DFT results

PET-MAD-S 1.6 (machine-learned potential) gives AuGaSe$_{2}$ [C2/m] (remark: doubtful: it relaxed to a cell whose proportions differ from the given one's by over 8%) an E$_{form}$ of -0.21 eV/atom.
r2SCAN predicts that Al$_{2}$As$_{2}$InP [Imm2] has an E$_{form}$ of -0.55 eV/atom.
r2SCAN predicts that ordered Mo$_{0.5}$W$_{0.5}$ [P3m1] has an E$_{form}$ of 0.44 eV/atom.
LAK predicts that Ge$_{2}$Sc$_{2}$Se$_{5}$ [P-3m1] (remark: doubtful: it includes the strain energy of another functional's geometry) has an E$_{form}$ of -0.98 eV/atom.
PBE+U predicts that Ca$_{2}$O$_{6}$TaV [P2$_{1}$/m] has an E$_{form}$ of -3.28 eV/atom.
PET-OMAD-S (machine-learned potential) predicts that B2 ZrRu [Pm-3m] has an E$_{form}$ of -0.65 eV/atom. As measured, ZrRu (Pm-3m) has a formation enthalpy of -150 kJ/mol (calorimetry).
PBE predicts that ordered Sn$_{1.5}$Ge$_{0.5}$C [Pm] has an E$_{form}$ of 0.72 eV/atom.
PBE predicts that IMnPZn [Cm] has an E$_{form}$ of -0.15 eV/atom.
PW91 gives BaFe2TiO6 [P4/mmm] (remark: doubtful: it includes the strain energy of another functional's geometry) an E$_{form}$ of -1.82 eV/atom.
PBE predicts that O$_{7}$ScSi$_{2}$Y [C2/c] (C2 order with 33% unlike pairs) has an E$_{form}$ of -3.20 eV/atom.
MACE-MPA-0 (machine-learned potential) predicts that FeRhNi2 [P3m1] has an E$_{form}$ of 0.06 eV/atom.
PBEsol gives Ga5AlP2As4 [R3] an E$_{form}$ of -0.35 eV/atom.
PBEsol predicts that CrSiZn [C2] has an E$_{form}$ of 0.03 eV/atom.
RPBE gives AgMo$_{3}$ [P2/m] an E$_{form}$ of 0.42 eV/atom.
MACE-MPA-0 (machine-learned potential) predicts that N$_{2}$RuZr [P-3m1] (remark: doubtful: it relaxed to a cell whose proportions differ from the given one's by over 8%) has an E$_{form}$ of -0.44 eV/atom.
PBE predicts that Mg$_{3}$O$_{5}$Sn$_{2}$ [Immm] has an E$_{form}$ of -1.98 eV/atom.
LDA predicts that Br$_{5}$CsPbSn [Fmmm] has an E$_{form}$ of -1.50 eV/atom.
vdW-DF-C09 gives ordered SnSe$_{1.25}$S$_{0.75}$ [Cm] (Cm order with 58% unlike pairs) (remark: doubtful: it includes the strain energy of another functional's geometry) an E$_{form}$ of -0.47 eV/atom.
PET-OMat-S (machine-learned potential) gives Al$_{4}$Co$_{3}$Ni [R3] an E$_{form}$ of -0.47 eV/atom.
PET-MAD-S 1.6 (machine-learned potential) predicts that C$_{3}$SiTa$_{4}$ [P6$_{3}$/mmc] has an E$_{form}$ of -0.69 eV/atom.
LDA predicts that Cl$_{5}$Na$_{3}$Zn [I4/mcm] (remark: doubtful: it includes the strain energy of another functional's geometry) has an E$_{form}$ of -1.77 eV/atom.
PBE gives TiP-type HfP (remark: doubtful: it includes the strain energy of another functional's geometry) an E$_{form}$ of -1.31 eV/atom.
LDA gives Ga2AlAsSb2 [P3m1] an E$_{form}$ of -0.21 eV/atom.
PBEsol gives Cr3Si [Fm-3m] an E$_{form}$ of -0.20 eV/atom. In experiments on Cr3Si (Pm-3n), the formation enthalpy is -30 kcal/mol, or -0.325 eV/atom (298 K).
LDA predicts that Mg$_{2}$ScTa [Pmm2] has an E$_{form}$ of 0.26 eV/atom.
PET-OMat-S (machine-learned potential) gives antiperovskite CFe$_{3}$Zn an E$_{form}$ of -0.02 eV/atom.
r2SCAN predicts that ZrHfLaLiO₆ [I4̄, tetragonal] has an E$_{form}$ of -3.51 eV/atom.
PBE predicts that In2AlGaO6 [R3] has an E$_{form}$ of -1.94 eV/atom.
PBEsol predicts that Ga$_{2}$Lu$_{3}$Mn$_{3}$Si [P-6] (spins ferromagnetic) has an E$_{form}$ of -0.37 eV/atom.
SevenNet-0 (machine-learned potential) gives Br$_{4}$Cd$_{3}$F$_{2}$ [I4/mmm] an E$_{form}$ of -1.26 eV/atom.
PET-OMat-S (machine-learned potential) gives Ta2MoIn [Fm-3m] an E$_{form}$ of 0.25 eV/atom.
SCAN gives CCo$_{3}$Sc [Pm-3m] (remark: doubtful: it includes the strain energy of another functional's geometry) an E$_{form}$ of -0.19 eV/atom.